DFT results

Within r²SCAN, BiLuRa2O6 in C2/m (constrained to the Ra2LaBiO6 lattice) is found to have a softest optical mode frequency at q = 0 (negative if unstable) of 62.14 cm^-1.
Within HSE06, ZnTi in P4/nmm is found to have a softest optical mode frequency at q = 0 (negative if unstable) of 130.3 cm^-1.